DFT results

1. O diffusion along the metastable form of the coincidence interface of Mo(110) with two sheets of graphene, matched at 16:22 surface cells, rotated by 6.2°, graphene strained by -0.1% and -2.6%: rev-vdW-DF2 (remark: the same calculation in r2SCAN missed its lab check; an idealized interface; some host atoms leave their sites in the lowest form; the clean interface may be only metastable) interstitial oxygen energy relative to the most stable oxygen state there 0.00 eV